Calculated properties

We ran PET-OMat-S (machine-learned potential) on Ca6ZrO8 in Fm-3m and found that its lowest optical phonon at the zone centre (negative if imaginary) is 112.2 cm⁻¹, its mean lattice thermal conductivity at 300 K is 5.805 W/(m K) and its mean lattice thermal conductivity at 300 K with a single isotope of each element is 5.858 W/(m K).
We ran DFT (PBEsol) on HfFeIrIn in F-43m, cubic and found that its lowest optical phonon at the zone centre (negative if imaginary) is 160.0 cm⁻¹.
We ran r2SCAN meta-GGA on Ta2CoIr3 in R-3m (remark: doubtful: the cells may be in different spin or electronic states, so their differences needn't come from the stated change) and found that its lowest optical phonon at the zone centre (negative if imaginary) is -114.3 cm⁻¹.
We ran DFT (PBEsol) on stannite CCdTS in I-42m, tetragonal (+1.2% uniaxial deformation along [001]) and found that its lowest optical phonon at the zone centre (negative if imaginary) is 60.67 cm⁻¹.
We ran DFT (PBEsol) on CaCrMnP₂ in I-4m2, tetragonal (+1.5% (100) biaxial strain) and found that its lowest optical phonon at the zone centre (negative if imaginary) is 186.0 cm⁻¹.
When Na₂HfI₆ in R-3, rhombohedral is calculated with PET-OMat-S+D3(BJ) (machine-learned potential), the lowest optical phonon at the zone centre (negative if imaginary) is 28.20 cm⁻¹.
We ran HSE06 hybrid DFT on ZrNi₂Si₂ in I4/mmm, tetragonal (-1.5% (110) biaxial strain) and found that its lowest optical phonon at the zone centre (negative if imaginary) is 168.9 cm⁻¹.
We ran vdW-DF2 on Ba₂GaBiO₆ in Fm-3m, cubic and found that its lowest optical phonon at the zone centre (negative if imaginary) is -79.98 cm⁻¹.
We ran rVV10 on TiPt₂S₂Se₄ in P3m1, trigonal (-1.5% biaxial strain parallel to (0001), zero out-of-plane strain) and found that its lowest optical phonon at the zone centre (negative if imaginary) is 28.85 cm⁻¹.
When SiSe₂ (silicon(IV) selenide) in Ibam, orthorhombic (under 8 GPa) is calculated with DFT-LDA, the lowest optical phonon at the zone centre (negative if imaginary) is 91.99 cm⁻¹.
We ran DFT (PBEsol) on Ta₂Mo₃ in Fmmm, orthorhombic and found that its lowest optical phonon at the zone centre (negative if imaginary) is 81.60 cm⁻¹.
We ran HSE06 hybrid DFT on W₃Cr in Cmmm, orthorhombic and found that its lowest optical phonon at the zone centre (negative if imaginary) is 102.1 cm⁻¹.
We ran MACE-MPA-0 (machine-learned potential) on MgPt₂In in I4/mmm, tetragonal and found that its lowest optical phonon at the zone centre (negative if imaginary) is 71.00 cm⁻¹.
When TiAlH₆ in R-3, rhombohedral is calculated with HSE06 hybrid DFT (remark: doubtful: a missing or small moment may come from starting with too little spin, or none), the lowest optical phonon at the zone centre (negative if imaginary) is -358.3 cm⁻¹.
When BaZnAl₃ in I4mm, tetragonal is calculated with MACE-MPA-0 (machine-learned potential), the lowest optical phonon at the zone centre (negative if imaginary) is 87.71 cm⁻¹.
We ran r2SCAN meta-GGA on SnGe₃Pb₆ in I-4m2, tetragonal and found that its lowest optical phonon at the zone centre (negative if imaginary) is 14.31 cm⁻¹.